{"compound": "GaAlAsBi", "space_group": "I2₁2₁2₁", "system": "(001) plane strained biaxially by -2%", "method": "r2SCAN", "elastic strain energy [meV per atom]": 6.470, "mean in-plane stress (negative in compression) [GPa]": -1.942}